Formula & Symmetry & System & Method & Remark & Result \\
\hline
CuAu-I ordered GaInAs$_2$ & - & indium on the arsenic site (In$_{As}$), N↑ − N↓ equivalent to 1 μB at q = +1 and 0 μB at q = 0 & HISS & such values missed their lab check & reorganization energy in charge state +1, from the optimized geometry of charge state 0 0.23 eV; Huang–Rhys factor on the q = +1 potential energy surface, starting from the q = 0 structure 30; effective vibrational quantum ħΩ at charge +1 along the generalized coordinate Q between charge states +1 and 0 7 meV; reorganization energy in charge state 0, from the optimized geometry of charge state +1 0.29 eV; Huang–Rhys factor on the q = 0 potential energy surface, starting from the q = +1 structure 30; effective vibrational quantum ħΩ at charge 0 along the generalized coordinate Q between charge states +1 and 0 9 meV \\
freestanding polar orthorhombic (Pmn2_1) HfO$_2$ (110) slab with 5 cation layers & - & Miller indices referred to a 3.4 × 5.1 × 3.8 Å cell, under +3% biaxial strain, clean surfaces & LDA on r2SCAN+rVV10 geometries & not checked against measurements & surface energy (mean of both faces, relative to the equally strained crystal) 1.7 J/m^2; energy difference ΔE relative to the undeformed monoclinic (P21/c) bulk crystal 708.3 meV per cation; bulk energy difference ΔE (equally strained parent crystal minus unstrained monoclinic P21/c) 197.5 meV per cation; magnitude of the vacuum-level step across the film 0.01 eV \\
corundum (aluminum oxide) & - & carbon-for-oxygen substitution adjacent to a nitrogen-for-oxygen substitution (C$_{O}$–N$_{O}$), charge +1, spin 1, about C1 symmetry, nucleus: Al with 5 O at 1.84 to 2.00 Å and 1 C at 2.14 Å, 2.14 Å from the atom with the most spin & HSE06 & the ground state is unsure & spin density integrated over the atom's Voronoi cell 0.078 electrons; s-orbital spin population in the atom's PAW sphere 0.013 electrons; atomic p spin population ρ$_p$ (PAW sphere) 0.024 electrons; atomic d spin population ρ$_d$ (PAW sphere) 0.013 electrons \\
elemental silver & Fm$\bar{3}$m & Pt_Ag at the ISF on the (111) plane & r2SCAN (VASP) & this method missed its lab check & Δγ per 1% of sites (dilute random solution estimate) 1.2 mJ/m² \\
an isolated pair of neutral F and V atoms & - & lowest electronic state found, positive if the V end is positive & scalar-relativistic r2SCAN & - & dipole moment at R = 0.4 Å 1.78 D; dipole moment at R = 0.45 Å 1.36 D; dipole moment at R = 0.5 Å 0.22 D; dipole moment at R = 0.6 Å 0.18 D; dipole moment at R = 0.7 Å -1.23 D; dipole moment at R = 0.8 Å -2.50 D \\
hexafluoroacetylacetone (enol) adsorbed on bare AlN(10-10) & - & coverage 1.08 × 10¹⁴ cm⁻², molecular state & HSE06-D3//r2SCAN+rVV10 & not checked against measurements; at best metastable, as a reacted form is lower in r2SCAN+rVV10 & adsorption energy, defined as E(adsorbate/surface) − E(surface) − E(free adsorbate) -3.51 eV \\
fragmentation pathway [ClCN]⁺ → CN + [Cl]⁺ (gas phase) & - & parent molecule: cyanogen chloride & ωB97M-V//ωB97X-D3(BJ) & not checked against measurements; unsure, as CCSD(T) disagrees & dissociation energy at 0 K 5.52 eV \\
amorphous InGaZnO4 (cooled at 270 K/ps) & - & O atom (bonded to 1 Ga and 2 Zn; to 2 Ga and 2 Zn without the defect; 3.38 Å from the defect) at an O vacancy (charge +2; the missing O was bonded to 1 In and 2 Zn; nearest metals Zn at 2.6 Å, Zn at 2.7 Å, In at 3.1 Å, Zn at 3.5 Å and Ga at 3.6 Å) & LAK on r2SCAN geometries & such values missed their lab check; a learned potential made the glass; includes a lasting rearrangement of the glass & ¹⁷O C_Q 3.82 MHz \\
dissociation step *Ru(CO)$_3$ → *Ru(CO)$_2$ + *CO on the (10$\bar{1}$1) facet of Ru & - & - & r2SCAN+rVV10//rev-vdW-DF2 & this method puts whole depositions too far uphill; a ligand is bound by another atom than usual & ΔE$_{rxn}$ (species adsorbed separately) -0.81 eV \\
tetragonal (P42/nmc) ZrO2 with Al on 6.25% of the cation sites, Ce on 3.12% of the cation sites and compensating vacancies on 1.56% of the O sites & - & stress-free, one quasi-random Zr29Al2CeO63 cell & HSE06 & not checked against measurements; the tetragonal cell is distorted, and is tetragonal only on average & theoretical electronic band gap (counting any defect levels) 4.1 eV \\
complexation equilibrium [Co(C$_3$H$_2$O$_4$)(H$_2$O)$_4$](aq) + C$_3$H$_2$O$_4$²⁻(aq) ⇌ [Co(C$_3$H$_2$O$_4$)$_2$(H$_2$O)$_2$]²⁻(aq) + 2 H$_2$O & - & ligand, in any protonation state: malonate & r2SCAN-D4/SMD//B3LYP-D4 with 12 explicit outer waters & the same calculation in ωB97M-V/SMD missed its lab check; the method's mean absolute error on like measurements is 1.9 log units & log10 of the stability constant at 25 °C 4.0 \\
ligand dissociation step Al(L)Cl* → AlCl* + L* (L = N,N'-dimethylacetamidinate) on the Al/Ir-terminated IrAl(110) slab & - & Me-amd: N,N'-dimethylacetamidinate & rev-vdW-DF2 & this method missed its lab check & transition-state energy relative to the adsorbed reactant 0.30 eV \\
[Hf(HPO$_4$)(H$_2$O)$_6$]²⁺ in aqueous solution & - & dodecahedral, singlet, ligand bound by 2 phosphoryl O, protonated at phosphoryl O; ligand, in any protonation state: phosphate & B3LYP-D4/C-PCM with no outer waters & - & shortest bond length from Hf to the ligand's phosphoryl O 2.117 Å; longest bond length from Hf to the ligand's phosphoryl O 2.149 Å; shortest Hf–OH2 bond length 2.236 Å; max. hafnium–water bond length r(Hf–O$_w$) 2.283 Å \\
amorphous Si$_3$N$_4$ with 4.3 NH$_2$ and 4.3 NH per 100 Å² of surface & - & reaction SiMe2Cl2 → SiC2H6Cl* + Cl* (SiMe2Cl2 = dichlorodimethylsilane), lateral cell area 1.16 nm², under 10 Pa of gas & transition-state theory on optB88-vdW//r2SCAN+rVV10 & r2SCAN+rVV10 missed its lab check on sticking probabilities; its edge-sharing tetrahedra may be unusually reactive; one patch of a glass that a learned potential made; the slab has a lower form; with estimated vibrations & log10 of the rate constant from the adsorbed state in s⁻¹ at 250 °C 5.0 \\
gas-phase reaction Co(MeCp)(chd) + H2 → CoH(chd) + MeCpH & - & chd: 1,3-cyclohexadiene & transition-state theory on CCSD(T)//PBE0-D3(BJ) & not checked against measurements; the saddle lies below the separated products; a large T1 diagnostic; the products need a change of spin; oxidative addition wasn't searched & log10 k$_{eff}$ (s⁻¹) per molecule at 100 Pa co-reactant pressure and 200 °C -18.7; log10 k$_{eff}$ (s⁻¹) per molecule at 100 Pa co-reactant pressure and 300 °C -14.8; log10 k$_{eff}$ (s⁻¹) per molecule at 100 Pa co-reactant pressure and 400 °C -12.0 \\
elementary step CH$_3$NC* + * → CH$_2$NC* + H* on Mo$_5$Si$_3$(110) with Si termination & - & - & r2SCAN+rVV10//rev-vdW-DF2 & the same calculation in rev-vdW-DF2 missed its lab check & transition-state energy relative to the adsorbed reactant 0.94 eV \\
elementary step SiHF$_3$* + * → SiF$_3$* + H* on Ir(211) & - & - & r2SCAN+rVV10//rev-vdW-DF2 & the same calculation in rev-vdW-DF2 missed its lab check; it probably has a faster way to split; DFT didn't follow the whole path & transition-state energy relative to the adsorbed reactant 0.52 eV; apparent activation barrier, referenced to the gas-phase reactant 0.13 eV \\
MoHCp adsorbed on Mo(110) & - & - & rev-vdW-DF2 & - & shortest adsorbate-surface Mo-Mo bond length 2.42 Å; d(C_ads–Mo_surf), shortest 2.15 Å; d(H_ads–Mo_surf), shortest 1.87 Å; longest intra-adsorbate C-C bond length 1.49 Å; r(Mo–C) within the adsorbate 2.52 Å; r(Mo–H) within the adsorbate 1.88 Å \\
one Rh atom on free-standing monolayer 1T-ZrS2 with one S vacancy in the upper face & - & - & r2SCAN+rVV10 & not checked against measurements & out-of-plane diffusion barrier across the sheet from the top side, from the landing site 1.08 eV; ΔE‡ for upward passage through the sheet, relative to the landing site on the lower face 1.79 eV \\
substitutional nitrogen impurity (N_O) in an amorphous oxide of In and Zn in the atomic ratio 1:1 & - & at an O site originally bonded to Zn at 1.96 Å, In at 2.09 Å, In at 2.14 Å, Zn at 2.22 Å, Fermi level at the conduction band minimum, against ½N2 and ½O2 & HISS & a learned potential made the glass; not checked against measurements, and a related check on crystals missed; a single hole may be bound too weakly; one site in one model & formation energy at charge 0 4.64 eV \\
amorphous Ga-Zn oxide (Ga:Zn = 1:2) & - & O atom (bonded to 2 Ga and 1 Zn; to 1 Ga and 2 Zn without the defect; 2.28 Å from the defect) at an O vacancy (charge +2; the missing O was bonded to 2 Ga and 2 Zn; nearest metals Ga at 2.1 Å, Zn at 2.4 Å, Zn at 2.8 Å, Ga at 3.0 Å and Zn at 3.4 Å) & r2SCAN & such values missed their lab check; a learned potential made the glass; includes a lasting rearrangement of the glass; the sign means little, as η is near 1 & ¹⁷O C_Q -5.10 MHz; η$_Q$ 0.95 \\
amorphous In-Zn oxide (In:Zn = 1:2) & - & In atom (bonded to 5 O; 3.84 Å from the defect) at an O vacancy holding one H (charge +1; as H on metal; the missing O was bonded to 3 In and 1 Zn; nearest metals Zn at 2.1 Å, In at 2.1 Å, In at 2.6 Å, In at 3.1 Å and In at 3.2 Å) & LAK on r2SCAN geometries & such values missed their lab check, which had only other elements; a learned potential made the glass; the sign means little, as η is near 1 & ¹¹⁵In C_Q -171 MHz \\
reaction TaO$_2$H(g) + e⁻ → Ta(O)H⁻(g) + O(g) & - & - & ωB97M-V//ωB97X-D3(BJ) & not checked against measurements & 0 K thermochemical limit for the reaction 5.78 eV \\
transition state in the aqueous oxidation of the Ge-Ge bond of GeH2(OH)-GeH3 (a cluster model of germanium) by HO2⁻ & - & 3 further explicit waters, etchant at 1 mol/L, one-step oxidation; at this point: 2 Ge-O bonds form, Ge-Ge breaks, O-O breaks and H transfer & ωB97M-V/SMD//B3LYP-D4 & - & Wiberg bond index of the Ge–Ge bond to the leaving group 0.62; IAO atomic charge at the Ge centre 0.88 e; partial charge on the leaving germanium from intrinsic atomic orbital analysis 0.14 e; Wiberg bond order of the Ge–O bond being formed 0.57 \\